Computed values

Crystal & Case & Functional & Remark & Mean Born effective charge of Ba along a [e] & Mean Born effective charge of Ba along b [e] & Mean Born effective charge of Ba along c [e] & Mean Born effective charge of Zr along a [e] & Mean Born effective charge of Zr along b [e] & Mean Born effective charge of Zr along c [e] \\
\hline
Ruddlesden-Popper Ba4Zr3O10 & (001) film at +2% biaxial strain, space group Cmce, the ideal Ruddlesden-Popper cell's axes a ≤ b & PBEsol on r2SCAN+rVV10 geometries & not checked against measurements & 2.62 & 2.62 & 2.89 & 5.88 & 5.88 & 5.88 \\